DFT results

Formula  Space group  Case  Method  Remark  ²⁹Si isotropic hyperfine coupling constant [MHz]  b(²⁹Si) (A∥ = a + 2b) [MHz]
diamond cubic silicon  -  V_Si–Bi_Si complex, charge 0, spin 1/2, about Cs symmetry, nucleus: Si with 3 Si at 2.34 to 2.36 Å, with the most spin, mean of 2 alike  PBEsol on HSE06 geometries  the ground state is unsure; may be spin-contaminated; the isotropic part lacks core polarization  -187  -28.2
4H-SiC  P63mc  O on C's site next to Sc on Si's site, 4H polytype, charge 0, spin 1/2, on the hexagonal site of C and the quasi-cubic site of Si, about C1 symmetry, nucleus: Si with 4 C at 1.87 to 1.89 Å, 2.92 Å from the atom with the most spin  DD-PBE0 on HSE06 geometries  the isotropic part lacks core polarization  -48.8  -3.24